Computed values

| crystal | space group | system | theory | remark | result |
|---|---|---|---|---|---|
| CrB-type HfAl | Cmcm | temperature: 300 | r2SCAN meta-GGA | without scattering by electrons; metallic, and in good metals electrons carry most of the heat; the lattice part leaves out scattering by electrons, so may be too high | lattice thermal conductivity along the most conductive direction at 300 K (BTE, r2SCAN) 27.36 W m⁻¹ K⁻¹; directionally averaged lattice thermal conductivity κl at 300 K for a monoisotopic composition (Peierls–Boltzmann equation, r2SCAN) 19.29 W m⁻¹ K⁻¹; BTE-calculated LTC along the a axis at 300 K using r2SCAN 17.53 W m⁻¹ K⁻¹; lattice thermal cond. κ_latt ∥ b (T = 300 K, r2SCAN, Boltzmann eq.) 11.38 W m⁻¹ K⁻¹; phonon thermal conductivity along the c axis at 300 K from r2SCAN Boltzmann transport calculations 27.36 W m⁻¹ K⁻¹ |
| half-Heusler MgNiSb | F-43m | temperature: 300 | r2SCAN meta-GGA | without scattering by electrons; metallic, and in good metals electrons carry most of the heat; the lattice part leaves out scattering by electrons, so may be too high | lattice thermal conductivity along the most conductive direction at 300 K (BTE, r2SCAN) 7.60 W m⁻¹ K⁻¹; directionally averaged lattice thermal conductivity κl at 300 K for a monoisotopic composition (Peierls–Boltzmann equation, r2SCAN) 7.68 W m⁻¹ K⁻¹; BTE-calculated LTC along the a axis at 300 K using r2SCAN 7.60 W m⁻¹ K⁻¹; lattice thermal cond. κ_latt ∥ b (T = 300 K, r2SCAN, Boltzmann eq.) 7.60 W m⁻¹ K⁻¹; phonon thermal conductivity along the c axis at 300 K from r2SCAN Boltzmann transport calculations 7.60 W m⁻¹ K⁻¹ |
| rhombohedral BiAlO3 | - | temperature: 300 | r2SCAN meta-GGA | - | lattice thermal conductivity along the most conductive direction at 300 K (BTE, r2SCAN) 5.12 W m⁻¹ K⁻¹; directionally averaged lattice thermal conductivity κl at 300 K for a monoisotopic composition (Peierls–Boltzmann equation, r2SCAN) 4.82 W m⁻¹ K⁻¹; four-phonon scattering fraction for heat-carrying modes at 300 K from the Boltzmann transport equation with r2SCAN 13.7 %; mean free path above which phonons carry half of the heat at 300 K (Boltzmann transport, r²SCAN) 40.1 nm; BTE-calculated LTC along the a axis at 300 K using r2SCAN 4.67 W m⁻¹ K⁻¹; lattice thermal cond. κ_latt ∥ b (T = 300 K, r2SCAN, Boltzmann eq.) 4.67 W m⁻¹ K⁻¹ |
| half-Heusler yttrium platinum bismuthide | - | temperature: 300 | r2SCAN+rVV10 | without scattering by electrons; metallic, and in good metals electrons carry most of the heat; the lattice part leaves out scattering by electrons, so may be too high | lattice thermal conductivity along the most conductive direction at 300 K (BTE, r2SCAN) 7.18 W m⁻¹ K⁻¹; directionally averaged lattice thermal conductivity κl at 300 K for a monoisotopic composition (Peierls–Boltzmann equation, r2SCAN) 7.20 W m⁻¹ K⁻¹; BTE-calculated LTC along the a axis at 300 K using r2SCAN 7.18 W m⁻¹ K⁻¹; lattice thermal cond. κ_latt ∥ b (T = 300 K, r2SCAN, Boltzmann eq.) 7.18 W m⁻¹ K⁻¹; phonon thermal conductivity along the c axis at 300 K from r2SCAN Boltzmann transport calculations 7.18 W m⁻¹ K⁻¹ |
| CdAs2 (cadmium diarsenide) | I4122 | temperature: 300 | r2SCAN+rVV10 | - | lattice thermal conductivity along the most conductive direction at 300 K (BTE, r2SCAN) 5.51 W m⁻¹ K⁻¹; directionally averaged lattice thermal conductivity κl at 300 K for a monoisotopic composition (Peierls–Boltzmann equation, r2SCAN) 3.68 W m⁻¹ K⁻¹; four-phonon scattering fraction for heat-carrying modes at 300 K from the Boltzmann transport equation with r2SCAN 11.0 %; mean free path above which phonons carry half of the heat at 300 K (Boltzmann transport, r²SCAN) 63.8 nm; BTE-calculated LTC along the a axis at 300 K using r2SCAN 2.72 W m⁻¹ K⁻¹; lattice thermal cond. κ_latt ∥ b (T = 300 K, r2SCAN, Boltzmann eq.) 2.72 W m⁻¹ K⁻¹ |
| stannite-type Cu2CdSiTe4 | - | temperature: 300 | r2SCAN+rVV10 | - | lattice thermal conductivity along the most conductive direction at 300 K (BTE, r2SCAN) 5.43 W m⁻¹ K⁻¹; directionally averaged lattice thermal conductivity κl at 300 K for a monoisotopic composition (Peierls–Boltzmann equation, r2SCAN) 5.11 W m⁻¹ K⁻¹; four-phonon scattering fraction for heat-carrying modes at 300 K from the Boltzmann transport equation with r2SCAN 17.5 %; mean free path above which phonons carry half of the heat at 300 K (Boltzmann transport, r²SCAN) 116.9 nm; BTE-calculated LTC along the a axis at 300 K using r2SCAN 5.43 W m⁻¹ K⁻¹; lattice thermal cond. κ_latt ∥ b (T = 300 K, r2SCAN, Boltzmann eq.) 5.43 W m⁻¹ K⁻¹ |
| AgCuZnSnTe4 | I-4 | temperature: 300 | r2SCAN+rVV10 | - | lattice thermal conductivity along the most conductive direction at 300 K (BTE, r2SCAN) 3.54 W m⁻¹ K⁻¹; directionally averaged lattice thermal conductivity κl at 300 K for a monoisotopic composition (Peierls–Boltzmann equation, r2SCAN) 3.41 W m⁻¹ K⁻¹; four-phonon scattering fraction for heat-carrying modes at 300 K from the Boltzmann transport equation with r2SCAN 20.8 %; mean free path above which phonons carry half of the heat at 300 K (Boltzmann transport, r²SCAN) 89.7 nm; BTE-calculated LTC along the a axis at 300 K using r2SCAN 3.54 W m⁻¹ K⁻¹; lattice thermal cond. κ_latt ∥ b (T = 300 K, r2SCAN, Boltzmann eq.) 3.54 W m⁻¹ K⁻¹ |
| KCdAs | P4/nmm | temperature: 300 | r2SCAN+rVV10 | - | lattice thermal conductivity along the most conductive direction at 300 K (BTE, r2SCAN) 2.46 W m⁻¹ K⁻¹; directionally averaged lattice thermal conductivity κl at 300 K for a monoisotopic composition (Peierls–Boltzmann equation, r2SCAN) 2.09 W m⁻¹ K⁻¹; four-phonon scattering fraction for heat-carrying modes at 300 K from the Boltzmann transport equation with r2SCAN 7.3 %; mean free path above which phonons carry half of the heat at 300 K (Boltzmann transport, r²SCAN) 21.0 nm; BTE-calculated LTC along the a axis at 300 K using r2SCAN 2.46 W m⁻¹ K⁻¹; lattice thermal cond. κ_latt ∥ b (T = 300 K, r2SCAN, Boltzmann eq.) 2.46 W m⁻¹ K⁻¹ |
| NdMn4Si2 | P42/mnm | temperature: 300 | r2SCAN meta-GGA | without scattering by electrons or spins; metallic, and in good metals electrons carry most of the heat; the lattice part leaves out scattering by electrons, so may be too high | lattice thermal conductivity along the most conductive direction at 300 K (BTE, r2SCAN) 10.06 W m⁻¹ K⁻¹; directionally averaged lattice thermal conductivity κl at 300 K for a monoisotopic composition (Peierls–Boltzmann equation, r2SCAN) 8.23 W m⁻¹ K⁻¹; BTE-calculated LTC along the a axis at 300 K using r2SCAN 7.06 W m⁻¹ K⁻¹; lattice thermal cond. κ_latt ∥ b (T = 300 K, r2SCAN, Boltzmann eq.) 7.06 W m⁻¹ K⁻¹; phonon thermal conductivity along the c axis at 300 K from r2SCAN Boltzmann transport calculations 10.06 W m⁻¹ K⁻¹ |